Simulation summary

cubic BAs (space group F-43m), H<sub>i</sub> center by the study of a defect in DD-RSH-CAM (with r2SCAN+rVV10's lattice and size correction) -> depth of the defect donor level below the conduction band edge (DD-RSH-CAM functional) 1.04 eV, E<sub>A</sub> − E<sub>VBM</sub> of the defect (DD-RSH-CAM) 1.16 eV, distance of the deepest charge transition level from the closer band edge, calculated with DD-RSH-CAM 0.76 eV, DD-RSH-CAM formation energy of H_i⁺ at the VBM referenced to H<sub>2</sub> gas 2.33 eV
Ba1 Hf1 O9 Si3 (space group P-6c2), H<sub>i</sub> center by the study of a defect in DD-RSH-CAM (with r2SCAN's lattice and size correction) -> depth of the defect donor level below the conduction band edge (DD-RSH-CAM functional) 2.83 eV, E<sub>A</sub> − E<sub>VBM</sub> of the defect (DD-RSH-CAM) 5.89 eV, distance of the deepest charge transition level from the closer band edge, calculated with DD-RSH-CAM 2.83 eV, DD-RSH-CAM formation energy of H_i⁺ at the VBM referenced to H<sub>2</sub> gas -3.86 eV